(001)-oriented orthorhombic Sr2Rh3Sb4 surface [#69], 13.3 Å film / HSE06 (remark: doubtful: it includes the strain energy of another functional's geometry) / specific surface energy 0.21 J m-2
(010)-oriented double perovskite La2ZnPtO6 surface, 8.6 Å film / HISS (remark: doubtful: it includes the strain energy of another functional's geometry) / specific surface energy 1.55 J m-2
(001)-oriented tetragonal ZrVGe surface [#139], 14.4 Å film / LDA (remark: doubtful: it includes the strain energy of another functional's geometry) / specific surface energy 1.86 J m-2
(100)-oriented tetragonal Ba2Bi surface [#139], 7.8 Å film / r2SCAN / specific surface energy 0.46 J m-2